Simulation summary

We ran DFT-PBEsol on YSc5GaN7 (space group Cm) (+0.8% biaxial strain in the (001) plane) and found that its longest distance from Ga to its first shell of neighbours is 2.216 Å and its strain normal to the (001) plane is -0.554 %.

We ran HSE06@PBE on a sheet of NbWReS6 (-1% uniaxial strain in its plane, at right angles to a shortest lattice vector) (remark: doubtful: the step to a band edge, which was taken from another method's bands, may not hold here) and found that its computed band gap is 1.89 eV.